Calculated properties

compound & space group & system & method & remark & result \\
\hline
trigonal CoAu$_5$Ga$_2$Bi$_2$ & P3m1 & - & DFT-r2SCAN & - & density ρ 12.53 g/cc; average nearest-neighbor distance 2.646 Å; cell length a 4.313 Å; unit-cell edge length c 13.18 Å; average distance from the Ga site to its 11 nearest neighbors 3.150 Å \\
monoclinic NbW$_2$Se$_6$ & Cm & - & r2SCAN+rVV10 & - & calculated electronic band gap 0.0 eV \\
Cs3ScF6 & Fm-3m & - & PBEsol+U & - & calculated minimum vertical band gap 6.414 eV \\
trigonal Ta$_2$WSiC$_4$ & P3m1 & - & DFT (LDA) & - & electronic DOS in a window of about ±0.2 eV centered on the Fermi energy 0.496 states/eV per atom \\
BaFe2Ga5 & Immm & - & DFT-HSE06 & - & calculated electronic band gap 0.0 eV \\
CdRu2P & Cmcm & - & DFT-PBEsol & - & electronic DOS in a window of about ±0.2 eV centered on the Fermi energy 0.708 states/eV per atom \\
ilmenite-type ZnTiO3 & R-3 & -0.5% uniaxial strain along [0001] & DFT-PBEsol & doubtful & conduction-band effective mass 3.25 m₀ \\
Mo2TiSiC4 & P3m1 & - & SCAN & - & electronic DOS in a window of about ±0.2 eV centered on the Fermi energy 0.511 states/eV per atom \\